DFT results

rev-vdW-DF2 run on dissociation of adsorbed AlH2Cl into AlH2* and Cl* on Al-terminated ZrAl3(110) (D0₂₃ structure) finished: breaking Al-Cl bond distance at the TS = 2.98 angstrom, magnitude of the imaginary vibrational wavenumber at the saddle point, slab kept rigid = 83 1/cm, q_Bader(ads) at the TS = -1.29 e, ZPE correction to Ea,fwd = -0.03 eV
rev-vdW-DF2 run on surface reaction Al(CH3)Cl2(ads) → Al(CH3)Cl(ads) + Cl(ads) on CoAl(110) (Al/Co termination, Al precoverage 13.2 nm⁻²), A = 0.91 nm² (remark: the saddle has no imaginary mode on a rigid slab; a reactant or product has no intact minimum; further bonds break past the saddle) finished: breaking Al-Cl bond distance at the TS = 3.81 angstrom, q_Bader(ads) at the TS = -1.28 e, ZPE correction to Ea,fwd = 0.00 eV
rev-vdW-DF2 run on the reaction Al(CH3)ClF* → Al(CH3)F* + Cl* on Al/Ru-terminated RuAl(110) finished: breaking Al-Cl bond distance at the TS = 2.59 angstrom, magnitude of the imaginary vibrational wavenumber at the saddle point, slab kept rigid = 91 1/cm, q_Bader(ads) at the TS = -0.14 e, ZPE correction to Ea,fwd = -0.01 eV
rev-vdW-DF2 run on reaction Al(hfac)Cl* → Al(hfac)* + Cl* on Al/Cu-terminated η2-CuAl(001) (axes b < c < a), hfac: hexafluoroacetylacetonate finished: breaking Al-Cl bond distance at the TS = 3.28 angstrom, magnitude of the imaginary vibrational wavenumber at the saddle point, slab kept rigid = 20 1/cm, q_Bader(ads) at the TS = -2.19 e, ZPE correction to Ea,fwd = -0.03 eV
rev-vdW-DF2 run on AlCl3* dissociation to AlCl2* + Cl* on the Al/Ni termination of NiAl(110), Cp-precovered at 3.7 nm⁻², A = 1.64 nm² (remark: the saddle has no imaginary mode on a rigid slab) finished: breaking Al-Cl bond distance at the TS = 3.82 angstrom, q_Bader(ads) at the TS = -0.37 e, ZPE correction to Ea,fwd = -0.01 eV